{"compound": "OH-terminated amorphous SiO2 (4.1 OH nm⁻²)", "system": "gain peak (mostly the O-H stretch of hydrogen-bonded OH bonded to Hf and Si) in the infrared difference spectrum (after less before, reacting groups only, field normal to the surface, 20 cm-1 line width) of the step O-H* + HfCl4 → O-HfCl3* + HCl, 1.5 nm² cell", "method": "r2SCAN+rVV10", "remark": "such values missed their lab check in r2SCAN+rVV10; one small patch, and a learned potential made the glass; the product may have lower forms", "wave number (harmonic) [cm^-1]": 3463}
{"compound": "clean (2 × 1) Si(001) surface", "system": "gain peak (mostly the Si-H stretch of SiH bonded to three Si) in the infrared difference spectrum (after less before, reacting groups only, field normal to the surface, 20 cm-1 line width) of the step H2O(g) → OH* + H* (at the two atoms of one dimer (bare Si and bare Si)), 2.4 nm² cell", "method": "r2SCAN+rVV10", "remark": "the product may have lower forms", "wave number (harmonic) [cm^-1]": 2161}